{"compound": "AgNCO", "space_group": "P21/m", "system": "Sn substituting for N, 1 in 8", "method": "LDA", "remark": "doubtful: it includes the strain energy of another functional's geometry", "substitution energy [eV]": 3.16}
{"compound": "MnNi5", "space_group": "P-62m", "system": "(10-10) surface, 11.1 Å film", "method": "optB88-vdW", "remark": "doubtful: it includes the strain energy of another functional's geometry", "surface energy [J/m²]": 2.91}
{"compound": "CsCdInP2", "space_group": "C2/m", "system": "(100) surface, 13.7 Å film", "method": "sX-LDA", "ionization potential [eV]": 3.94}
{"compound": "Sr2AgBi", "space_group": "Fm-3m", "system": "(110) surface, 14.0 Å film", "method": "GGA-PBEsol", "surface energy [J/m²]": 0.56}
{"compound": "BaAu11Zn", "space_group": "C2/m", "system": "In substituting for Au (next to 8 Au and 2 Zn), 4.55% In", "method": "r²SCAN", "density of states within about 0.4 eV of the Fermi level [states/eV per atom]": 0.260}
{"compound": "TaWCr2", "space_group": "Fm-3m", "system": "neutral Ta vacancy, calculated in a cell of 32 atoms", "method": "r²SCAN", "mean outward shift of the defect site's first shell of neighbours [Å]": -0.053, "largest shift of a host atom [Å]": 0.053}
{"compound": "V3WRu2", "system": "(010)-oriented film, parent-cubic {110} orientation, thickness of about 13 Å, with replacement of the outermost ruthenium by iron", "method": "GGA-PBEsol", "work function [eV]": 4.74}
{"compound": "WPt6In", "space_group": "P4/mmm", "system": "neutral W-on-In antisite defect, 32-atom supercell, referenced to the pure elements", "method": "r²SCAN+SOC", "remark": "doubtful: it includes the strain energy of another functional's geometry", "formation energy [eV]": 2.27}
{"compound": "K2Ni4TeSe3", "space_group": "Amm2", "method": "SevenNet-0 (machine-learned potential)", "remark": "doubtful: it relaxed to a cell whose proportions differ from the given one's by over 8%", "volume [Å³ per atom]": 22.3}
{"compound": "Pt2SSe2Te", "space_group": "Cm", "method": "optB88-vdW", "density of states within about 0.4 eV of the Fermi level [states/eV per atom]": 0.230}
{"compound": "Pt2Al", "space_group": "Pnma", "method": "r²SCAN", "volume [Å³ per atom]": 14.6}
{"compound": "In2HfO5", "space_group": "Cmcm", "method": "HSE", "formation energy [eV per atom]": -2.33}
{"compound": "TaNbO5", "space_group": "Cc", "system": "neutral O vacancy (site 5 of 5), 28-atom cell", "method": "EV93", "computed widest gap near the Fermi level [eV]": 2.491, "computed gap between filled and empty levels [eV]": 0.464}
{"compound": "HfCrP", "space_group": "Pnma", "system": "(001) surface, 7.5 Å film", "method": "r²SCAN", "remark": "doubtful: it includes the strain energy of another functional's geometry", "surface energy [J/m²]": 2.15}
{"compound": "Sr4NiO6", "space_group": "R-3c", "system": "Se substituting for O, 8.33% Se", "method": "r²SCANh", "remark": "doubtful: the moment doesn't fit the electron count, so bands are partly filled on this k-mesh", "computed widest gap near the Fermi level [eV]": 0.636, "computed gap between filled and empty levels [eV]": 0.000, "net spin moment of the cell [μB]": 1, "largest spin moment on one atom [μB]": 0.680}
{"compound": "WVO4", "space_group": "Pmn2_1", "system": "(010) surface plane, d_slab = 9.4 Å", "method": "r²SCAN", "remark": "doubtful", "shortest distance between two atoms [Å]": 1.796}